First-principles data

Task: estimate the ωB97M-V/SMD//B3LYP-D4 result for the MoO2(OH)-NHMoO2OH + OH⁻ reaction in water (Mo–N cleavage, cluster model of an oxidized Mo nitride surface) (microsolvated by 3 additional H2O, c(etchant) = 1 mol/L, bond hydrolysis) (remark: this method missed its lab check; the metal has fewer neighbors than in many solids, so may react far more easily than its film; the metal may hold too few waters; ωB97M-V's barriers on metals are below measured ones; forms with a further bridge, which can be much lower, were left out).
Answer: ΔG‡(25 °C, largest rise from reactants or any earlier minimum) 3.1 kJ mol⁻¹ and log10 k (Eyring, per bond, k in s⁻¹, 25 °C, 1 M etchant) 12.2

Task: estimate the ωB97M-V/SMD//B3LYP-D4 result for the aqueous cleavage of the Si-H bond of SiH(NH2)2-H (a cluster model of hydrogen-rich nitride or polysilazane) by F⁻ (3 further explicit waters, etchant at 1 mol/L, associative path) (remark: this method missed its lab check).
Answer: ΔG‡(25 °C, largest rise from reactants or any earlier minimum) 88.9 kJ mol⁻¹, log10 k (Eyring, per bond, k in s⁻¹, 25 °C, 1 M etchant) -2.8 and log_10 of the per-bond second-order Eyring rate constant (M⁻¹ s⁻¹) at 25 °C in the dilute limit -2.8